Calculations on the Sb_C defect in beta-silicon carbide (in the growth that favours it most, with chemical potentials relative to the elements of 0 eV for Sb and -0.59 eV for C) with r2SCAN with HSE06 band edges (remark: not converged with the cell's size; not checked against measurements) yield a charge-state +1 formation energy (EF at the VB maximum) of 4.81 eV and a midgap formation energy of 5.92 eV.
Calculations on the reaction O-HfCl3* + H2O → O-HfCl2(OH)* + HCl (co-reactant's ligand exchange; following O-H* + HfCl4 → O-HfCl3* + HCl; the grafted Hf is bonded to two O and one OH of the surface) on hydroxylated m-ZrO2(001) with 7.5 bridging OH groups per nm² (1.07 nm² cell) with r2SCAN+rVV10 (remark: not checked against measurements; other bonds change too) yield a reaction energy after desorption of the gaseous product, relative to the separated reactants of -0.04 eV, a reaction energy from separated reactants to adsorbed products, before desorption of -0.64 eV and a desorption energy of the volatile product of 0.60 eV.
With r2SCAN+rVV10//rev-vdW-DF2, we obtain for the reaction CH3N(CH3)CHC(CH2)O* → CH3N(CH2)CHC(CH2)O* + H* on Ni-terminated δ-Ni2Si(100) (axes b < a < c) (remark: the same calculation in rev-vdW-DF2 missed its lab check) an Ea from the adsorbed reactant of 0.99 eV.
Calculations on loss of one Cl atom from adsorbed SiClI3 to the surface, forming SiI3* and Cl*, on Si-terminated Mo3Si(110) with RPBE//rev-vdW-DF2 (remark: only an estimate, as no saddle converged; further bonds break past the saddle) yield an Ea from the adsorbed reactant of 0.91 eV and an ETS − E(gas-phase reactant) of 0.08 eV.
With ωB97X-D3(BJ), we obtain for gaseous Ni(CO)2(py) (name: dicarbonyl(pyridine)nickel) a center–ligand internuclear distance R(Ni–C) of 1.769 Å, a Ni-N internuclear distance of 2.017 Å, a carbon–nickel–carbon angle of 120 deg and a C–Ni–N angle of 120 deg.
Calculations on Co2Al9 (#14) (r2SCAN structure, axes a < b < c) with HSE06 + Boltzmann transport with a constant relaxation time (remark: the same calculation in r2SCAN missed its lab check on Hall coefficients for a constant mean free path; so anisotropic that a polycrystal's value can lie far from the mean) yield a low-field ordinary Hall constant at 295 K, averaged over field directions (positive if hole-like) of 2.87 ×10⁻¹⁰ m³/C.
Calculations on the reaction [C5H7O2]* + HfCl4 → Cl* + [C5H7O2]HfCl3* at a full inhibitor layer of acetylacetone (enol) (bound by Hacac + OH* → C5H7O2* + H2O; 3.1 per nm²), less one molecule per cell, on amorphous Ta2O5 with 4.7 OH per nm² (1.27 nm² cell, gas at 10 Pa) with transition-state theory on rev-vdW-DF2//r2SCAN+rVV10 (remark: not checked against measurements; a higher saddle may lie on the way; from a constrained structure, not a true saddle; one patch of a glass that a learned potential made; the product can fall back, so it assumes a further step that takes 1 s; the slab has a lower form; with estimated vibrations) yield a log10 of the net rate per site in s⁻¹ at 150 °C, ignoring competing reactions of -19.4, a log10 of the net rate per site in s⁻¹ at 250 °C, ignoring competing reactions of -15.7 and a log10 of the net rate per site in s⁻¹ at 350 °C, ignoring competing reactions of -13.2.
Calculations on Sn at the Cu(111)/B1-TaN(111) CSL interface (Ta termination) (most stable site, one solute atom per 0.72 nm², matched at 13:9 surface cells, rotated by 13.9°, TaN strained by -2.3% and -2.3%) with DFT (r2SCAN) (remark: an idealized interface, with no sites tried inside the TaN; the partner has distorted) yield a nearest Cu neighbor distance of the Sn solute of 2.62 Å, a Bader charge of solute Sn of 0.31 e and an atomic volume of the Sn solute (Voronoi) of 12.9 Å3.